First-principles data

When SnNbSe4 (C2/m) is calculated with rev-vdW-DF2, the volume per atom is 25.3 Å³/atom.

We ran r2SCAN+D4 on GaIn3N4 (C2/m) and found that its computed VBM–CBM gap is 0.61 eV.

When CoAg3 (Pm-3m) is calculated with EAM (force field), the frequency of the lowest Γ-point optical mode (negative values denote imaginary frequencies) is 120.0 cm^-1.

We ran PBEsol on MgO6SbV (No. 8) and found that its volume per atom is 11.7 Å³/atom.

When niobium cobalt silicide (Nb2Co4Si3) (No. 164) (with the lattice vectors of Nb2Co4Al3) is calculated with PBEsol, the computed VBM–CBM gap is 0.00 eV.

We ran SevenNet-0+D3(BJ) (machine-learned potential) on BGaIn2NP3 (No. 1) and found that its volume per atom is 17.4 Å³/atom.

We ran HSE06 on double perovskite GeLa2MgO6 (ε_biax = -2% in the (0001) plane) and found that its computed VBM–CBM gap is 5.98 eV.

We ran PBEsol on titanium platinum nickel germanide (Ti3Pt2NiGe3) (No. 156) and found that its frequency of the lowest Γ-point optical mode (negative values denote imaginary frequencies) is 74.40 cm^-1.

We ran LDA on C10H8Br2Cl2Sb2Pt (No. 2) (remark: doubtful: it includes the strain energy of another functional's geometry) and found that its formation energy from the elements is 0.13 eV per atom.

We ran MACE-MPA-0+D3(BJ) (machine-learned potential) on AlInS6Si2 (No. 149) and found that its formation energy from the elements is -0.76 eV per atom.

We ran PBEsol+SOC on cubic CuLaO3 (at a pressure of 8 GPa) and found that its N(E) within ~0.2 eV of EF is 0.220 states/eV per atom.

We ran AM05 on the Li-Mg-Co-Pb compound LiMgCoPb (No. 216) (remark: doubtful) and found that its maximum site-projected spin moment is 0.187 μ_B.

We ran r²SCAN on AsOS2Sc3 (No. 12) and found that its computed lowest direct bandgap is 0.262 eV.

We ran optB86b-vdW on Ba2GeO6Sn (No. 123) and found that its volume per atom is 13.3 Å³/atom.

When AlBPSb (No. 6) is calculated with PBEsol, the volume per atom is 19.0 Å³/atom.

When VGe2 (P6222) is calculated with MS2, the volume per atom is 14.3 Å³/atom.

When AsLuSbY (No. 160) is calculated with PBEsol, the bulk modulus B is 75 GPa.

We ran r²SCAN on Pb3Se2SnTe2 (No. 123) and found that its a is 4.471 angstrom, its lattice parameter c is 12.69 angstrom, its ρ is 7.553 g/cm³ and its mean nearest-neighbour (NN) spacing is 3.144 angstrom.

We ran HSE12 on the Ba-Sr-La-Cd compound Ba5SrLa2Cd8 (No. 139) and found that its computed VBM–CBM gap is 0.00 eV.

When tungsten arsenide (WAs) (No. 62) is calculated with MGGAC, the computed VBM–CBM gap is 0.00 eV.

We ran rVV10 on vanadium tin telluride (V2Sn3Te10) (No. 12) and found that its magnetic moment is 0.13 μ_B/atom.

We ran r²SCAN on CsGe2H6K (No. 6) (with the lattice vectors of RbKGe2H6) and found that its computed lowest direct bandgap is 2.806 eV.

We ran r²SCAN on Cu3Au-type Ni3Pt (under uniaxial strain of -1.5% in the [110] direction) and found that its magnetic moment is 0.70 μ_B/atom. When unstrained Ni3Pt (Cu3Au type (L1_2), ordered, Pm-3m) is measured, the saturation moment per atom is 0.38 μB (annealed, ordered; extrapolated to 0 K).

We ran GFN1-xTB (tight binding) on ZrW4Se10 (P-3m1) and found that its N(E) within ~0.4 eV of EF is 0.516 states/eV per atom.